First-principles data

When Cs3Pm2YS6 (No. 12) is calculated with r2SCAN+rVV10, the average electron effective mass is 0.50 m_e.
When PtCuAgAu (No. 99) is calculated with r²SCAN, the Cu-site Vzz is -0.48 ×10²¹ V/m², the quadrupole asymmetry parameter for copper is 0.00, the Cu quadrupolar coupling magnitude is 2.54 MHz, the highest pure quadrupole resonance frequency of copper is 1.27 MHz, the Ag-site Vzz is -2.55 ×10²¹ V/m² and the quadrupole asymmetry parameter for silver is 0.00.